DFT results

compound & space group & system & theory & remark & result \\
\hline
GaIn₂Lu & P4/mmm & - & DFT-PBEsol & - & mean atomic volume 21.4 Å3/atom \\
BST 50/50 (BaSrTi₂O₆) & Pm & biaxially strained by +1.6% in the (100) plane & rVV10 & - & effective mass of electrons 0.61 m₀ \\
WMoN2 & C2/m & -1% uniaxial strain along [010] & revPBE & doubtful: the average over energy may be far from the value at the Fermi level itself, and can even change the other way & DOS near EF (about ±0.4 eV) 0.459 states/eV per atom \\
Li2NbBiO6 & R3 & +2% biaxial strain in the (0001) plane & hybrid DFT (HSE06) & - & calculated electronic band gap 0.32 eV \\